Q: What does DFT-r2SCAN give for orthorhombic Al5Ru6Sc in Immm?
A: The plasma frequency is 5.01 eV, the rms Fermi velocity is 3.84 ×10⁵ m/s, the resistivity times mean free path is 8.29 ×10⁻¹⁶ Ω m², the lowest plasma frequency is 4.56 eV, the highest plasma frequency is 5.43 eV and the resistivity times mean free path along best axis is 7.34 ×10⁻¹⁶ Ω m².

Task: estimate the DFT-r2SCAN result for Y3Cu2Au4 in C2/m.
Answer: plasma frequency 4.97 eV, rms Fermi velocity 5.97 ×10⁵ m/s, resistivity times mean free path 12.7 ×10⁻¹⁶ Ω m², lowest plasma frequency 3.72 eV, highest plasma frequency 5.57 eV and resistivity times mean free path along best axis 10.4 ×10⁻¹⁶ Ω m²